Formula & Space group & Method & Remark & Result & measured \\
\hline
Pna21 ZnCl2(110) on 4H SiC(10-10) & - & r2SCAN+rVV10 with HSE06 band edges & - & ΔEv (ZnCl2 relative to SiC) -2.24 eV; ΔEc (ZnCl2 relative to SiC) 0.181 eV & - \\
body-centered cubic Na(100) deposited on Fe2P-type Pd2Si(11-21), fit 2 & - & r2SCAN+rVV10 & - & ideal work of separation (W_sep) 1.40 J m⁻²; shortest nearest-neighbor distance across the interface 2.80 angstrom; contact potential difference Φ(Na) − Φ(Pd2Si) -2.42 eV & - \\
Fm-3m MgO(100) on Fd-3m Ge(111), fit 2 & - & r2SCAN+rVV10 with HSE06 band edges & - & ΔEv (MgO relative to Ge) -3.22 eV; ΔEc (MgO relative to Ge) 2.80 eV & the interface of Ge with MgO: valence band offset 3.68 eV (Ge's edge is the higher, MgO film on n-type Ge(001), XPS core-level), conduction band offset 3.48 eV (MgO's edge is the higher, from measured valence offset and band gaps 7.83 and 0.67 eV, XPS core-level) \\
HfO2 with a NbY metal gate & - & r²SCAN & a learned potential made the glass; this method failed a lab check: effective work function on HfO₂ & metal gate effective work function 3.29 eV & - \\
BaIrGa6 intermetallic & #123 & r²SCAN & - & cell volume per atom 20.0 Å³/atom & - \\
trigonal Te(10-10)/tetragonal CsN3(112) heterostructure & - & r2SCAN+rVV10 with HSE06 band edges & - & ΔEv (Te relative to CsN3) 1.34 eV; ΔEc (Te relative to CsN3) -3.65 eV & - \\
cubic Mg2Sn(111)/orthorhombic SrHfO3(010) heterostructure & - & r2SCAN+rVV10 with HSE06 band edges & - & ΔEv (Mg2Sn relative to SrHfO3) 4.93 eV; ΔEc (Mg2Sn relative to SrHfO3) -0.771 eV & - \\
rhombohedral NaHoS2(0001)/trigonal MgAl2C2(0001) heterostructure & - & r2SCAN+rVV10 with HSE06 band edges & 4f levels left out & ΔEv (NaHoS2 relative to MgAl2C2) -0.0682 eV; ΔEc (NaHoS2 relative to MgAl2C2) 0.516 eV & - \\
PbFCl-type LaSF(001) deposited on chalcopyrite MgGeAs2(100) & - & r2SCAN+rVV10 & - & ideal work of separation (W_sep) 0.867 J m⁻²; shortest nearest-neighbor distance across the interface 2.43 angstrom; interface dipole Δ 0.170 eV & - \\
cubic KNiF3(100) deposited on cubic Ge(100) & - & r2SCAN+rVV10 & - & ideal work of separation (W_sep) 0.746 J m⁻²; shortest nearest-neighbor distance across the interface 2.00 angstrom; interface dipole Δ -0.425 eV & - \\
Rh(111)/scheelite-structured CaMoO4(001) interface & - & r2SCAN+rVV10 with HSE06 band edges & - & n-type Schottky barrier 1.04 eV & - \\
cubic V3Si(110) deposited on half-Heusler NdPdBi(110) & - & r2SCAN+rVV10 & this method failed a lab check: work of separation & ideal work of separation (W_sep) 2.80 J m⁻² & - \\
monoclinic CuAl(10-1) deposited on tetragonal TiH2(101) & - & r2SCAN+rVV10 & - & ideal work of separation (W_sep) 1.89 J m⁻²; shortest nearest-neighbor distance across the interface 1.66 angstrom; contact potential difference Φ(CuAl) − Φ(TiH2) 0.317 eV & - \\
orthorhombic MoO3(100) deposited on hexagonal InN(10-10) & - & r2SCAN+rVV10 & - & ideal work of separation (W_sep) 0.542 J m⁻²; shortest nearest-neighbor distance across the interface 2.25 angstrom; interface dipole Δ 1.42 eV & - \\
rhombohedral Ba3W2O9(11-23)/C-type Lu2Si2O7(010) heterostructure & - & r2SCAN+rVV10 with HSE06 band edges & - & ΔEv (Ba3W2O9 relative to Lu2Si2O7) -0.285 eV; ΔEc (Ba3W2O9 relative to Lu2Si2O7) -2.09 eV & - \\
Cd4Te3Se & #25 & r2SCAN+rVV10 & - & K0 45 GPa & - \\